Simulation summary

crystal  space group  method  computed Eg [eV]
Al3VO7  C2  DD-r2SCANH  5.9